First-principles data

Formula	Space group	Case	Theory	Remark	Calculated VBM–CBM gap [eV]	experimental value
Ga₂Zn₂Cu₇ (0 1 0)	Imm2	slab thickness = 10.8 Å	HSE06	-	0.00	-
tetragonal WCoSr₂O₆ (1 0 0)	-	slab thickness = 8.3 Å	PBEsol+DMFT	not the ground state	1.62	-
GaAg₂BO₄ (1 0 0)	I4̄	slab thickness = 9.7 Å	PBEsol	-	0.68	-
AlPt₂ScCa (1 0 0)	I4̄m2	slab thickness = 8.3 Å	HSEsol	-	0.00	-
Al₂In₄P₃Sb₂As	R3	-	TASK	-	0.97	-
Al₂AgAu₂Mg (101̄0)	P3̄m1	slab thickness = 11.6 Å	HSE06	-	0.00	-
Zn4Al	R-3m	-	HSE06	-	0.00	-
ordered Hf₀.₈Ti₀.₂C	-	slab cut parallel to the (100) plane, around 7 Å thick, {310} surface in the parent cubic setting, substitutional B on the outermost C sites	SOGGA	-	0.00	-
CaPtP	P-6m2	-	PBEsol	-	0.00	-
In₂STe₂	Imm2	-	HSE12	-	2.16	-
MoNaF₆ (0 0 1)	Fm3̄m	slab thickness = 8.3 Å	HSE06	-	2.24	-
Sn₂Au (0 0 1)	C2/c	slab thickness = 4.3 Å	HISS	-	0.00	bulk Sn2Au (Pbca): band gap 0 eV (a metal, no gap)
VTiAs (1 0 0)	P4/nmm	slab thickness = 5.3 Å	PBEsol+DMFT	-	0.00	-
CuMg₃Sr (0 0 1)	P2₁/m	slab thickness = 13.7 Å	HISS	-	0.00	-
Sr2Ca2Bi2S	I4/mmm	(100) surface, 12.9 Å film	HSE12	-	0.44	-
Zr₂HfNbSi₄Bi₄	I4mm	-	PBEsol+DMFT	-	0.00	-
SnPd₂Ti₂ (101̄1)	R3̄m	slab thickness = 11.1 Å	HSE06	-	0.00	-
ordered Ta₁.₅Nb₀.₅CN	P6̄m2	-	r²SCAN+SOC	-	0.00	-
PtNiCu6	C2/m	(010) surface, 9.1 Å film	SOGGA	-	0.00	-
Pb2SiO4	Pnma	-	HSE06	-	4.34	-
SnZnNb₄C₂ (112̄0)	P6̄m2	slab thickness = 6.3 Å	HSE06	-	0.00	-
Ga₂RuCa (0 0 1)	Pnma	slab thickness = 8.8 Å	r2SCAN	-	0.00	-
ordered GeSe₀.₂₅Te₀.₁₂₅S₀.₆₂₅	Cm	-	GW (G0W0 from HSE06)	doubtful	0.44	-
Cu₂CeLiP₂ (112̄0)	P3̄m1	slab thickness = 4.0 Å	PBEsol+SOC	-	0.00	-